{"formula": "F on O's site in amorphous InGaZnO4 of low density (5.53 g/cm³)", "case": "at an O site originally bonded to Zn at 1.84 Å, Zn at 1.87 Å, In at 2.11 Å, Fermi level at the conduction band minimum, against ½F2 and ½O2", "xc": "hybrid DFT (HSE06)", "remark": "a learned potential made the glass; not checked against measurements; one site in one model; may include the glass's own relaxation; includes a lasting rearrangement of the glass", "E^f (q = +1) [eV]": -1.24}